Computed values

With DFT (r2SCAN), we obtain for the point defect Au_Pb in plattnerite (lead dioxide) (1 in every 8 substituted) a unit cell dimension a of 4.975 Å, a unit cell dimension c of 3.379 Å, a mean distance between the dopant and its 6 nearest neighbours of 2.053 Å and a ΔV/V (per-atom volumes) of -1.161 %.
With DFT (r2SCAN), we obtain for SrZnGa (Imm2) a unit cell dimension a of 4.628 Å, a lattice constant b of 7.665 Å and a unit cell dimension c of 7.958 Å.